Calculated properties

Task: estimate the DFT (PBEsol) result for K3NbSe4 (space group I-43m).
Answer: formation enthalpy -1.05 eV atom⁻¹